First-principles data

monoclinic Pb₃Sn₃SeTe₅ (P2/m, no. 10), In-on-Pb substitution (next to 6 Te), 1 in 6 | LAK (remark: doubtful: it includes the strain energy of another functional's geometry) | substitution energy 0.49 eV
Zr2V3Cr (R-3m), Na substituting for Zr, 1 in 8 | r2SCAN+SOC | substitution energy 3.56 eV
cubic intermetallic HfCoNi₄ (F-43m, no. 216) | DFT-r2SCAN | mean density of states in a window of roughly ±0.4 eV centred on E_F 0.806 states/eV per atom | near-E_F spin polarization -39.17 % | maximum spin magnetic moment on a single atom 1.830 μ_B
VPd3 (Pm-3m), Bi substituting for Pd, 1 in 24 | DFT-PBEsol (remark: doubtful) | substitution energy 1.16 eV